{"formula": "bare Ir(111)", "case": "surface Ir atom (bonded to 9 Ir, and to Ti of the adsorbate; 0.1 Å above the adsorbate-free surface's top heavy atom) beside the adsorbed product of the step TiCl4 → TiCl3* + Cl*, coverage 0.98 per nm²", "xc": "r2SCAN+rVV10", "remark": "the product may have lower forms", "shortest Ir–Ir bond length [Å]": 2.64, "largest bonded Ir–Ir distance [Å]": 2.80, "Ir–Ti bond length to the adsorbate [Å]": 2.36}